Within PBEsol, neutral V<sub>P</sub> (next to 3 Al and 1 Ga) in GaAl<sub>7</sub>P<sub>8</sub> (P-42m, #111) (64 atoms/cell) is found to have a net spin magnetization integrated over the cell of 0.999 μB and a max. atomic spin moment m<sub>s</sub> of 0.164 μB.